First-principles data

According to r2SCAN ΔSCF on r2SCAN+rVV10 geometries, a surface In atom (bonded to 3 P, and to C of the adsorbate; level with the adsorbate-free surface's top heavy atom) beside the adsorbed product of the step InMe3 → InMe2* + Me* on clean InP(110) (at a coverage of 0.68/nm²) (remark: its lab check passed, but had no case like this; the product may have lower forms) has an indium 3d5/2 core-electron binding energy shift (ΔCEBE) from the same level in the substrate of -0.39 eV, an In 3d5/2 BE shift from the substrate line (initial-state part only) of -0.65 eV and a core-hole screening contribution to the In 3d5/2 BE shift relative to the substrate signal of 0.26 eV. According to r2SCAN ΔSCF on r2SCAN+rVV10 geometries, a surface In atom (bonded to 5 O, and to O of the adsorbate; 1.4 Å below the adsorbate-free surface's top heavy atom; one of 2 alike) beside the adsorbed product of the step OH* + MeOH → OMe* + H2O on hydroxylated bixbyite In2O3(111), with 3.4 bridging OH per nm² (coverage 0.56 per nm²) (remark: the product may have lower forms) has an indium 3d5/2 core-electron binding energy shift (ΔCEBE) from the same level in the substrate of 0.19 eV, an In 3d5/2 BE shift from the substrate line (initial-state part only) of 0.09 eV and a core-hole screening contribution to the In 3d5/2 BE shift relative to the substrate signal of 0.10 eV.